When RuRhAl12 (Amm2) is calculated with BEEF-vdW, the DOS near EF (about ±0.4 eV) is 0.320 states/eV per atom.
When Sn substituting for Fe (next to 8 Fe) in Fe3Si (Fm-3m) (1 in 24) is calculated with SOGGA11, the DOS near EF (about ±0.4 eV) is 1.011 states/eV per atom, the spin polarisation near the Fermi level is 24.56 %, the total spin magnetic moment of the cell is 30.02 Bohr magnetons and the maximum local spin moment is 2.567 Bohr magnetons.